We ran r2SCAN meta-GGA on ScNi3Zn2 in P6/mmm and found that its Sc 3d orbital occupancy per atom is 1.9, its DOS-weighted average of E − EF over occupied Sc 3d states is -2.24 eV, its Ni 3d orbital occupancy per atom is 9.0, its DOS-weighted average of E − EF over occupied Ni 3d states is -1.83 eV, its Zn 3d orbital occupancy per atom is 9.9 and its DOS-weighted average of E − EF over occupied Zn 3d states is -7.52 eV.